First-principles data

When ZrO2 [P42/nmc] is calculated with PBEsol, the bulk modulus K is 191 GPa. As measured, ZrO2 (ZrO2 type, 7-coordinated, P21/c) has a bulk modulus of 210 GPa.
We ran SevenNet-0 (machine-learned potential) on monoclinic In3AlSb2Te6 [C2/m] and found that its bulk modulus K is 30 GPa.
We ran HISS on orthorhombic NbMo2C2N [Amm2] and found that its bulk modulus K is 394 GPa.
When orthorhombic Rb2K3AuO2Te [Pmm2] is calculated with SevenNet-0 (machine-learned potential), the bulk modulus K is 21 GPa.